With r²SCAN, we obtain for NbIr3 (Pm-3m) a DOS near E_F (about ±0.4 eV) of 0.387 states/eV per atom. With HSE, we obtain for Co2AgSn (P4/mmm) a net magnetization of 0.8 Bohr magnetons per atom. Calculations on hcp niobium (P63/mmc) with r²SCAN yield a density ρ of 8.337 g/cm³, an average nearest-neighbor distance of 2.859 Å, an a-axis lattice constant of 2.859 Å, a lattice constant c of 5.228 Å and a mean separation ⟨d⟩ between niobium and its 12 closest neighbors of 2.975 Å. Experimentally, Nb (cubic, Im-3m) has a density of 8.57 g/cm³ (298 K). Calculations on Ru3Nb2Ge2 (R3m) with PET-OMat-S (machine-learned potential) yield a V/N of 16 A^3/atom.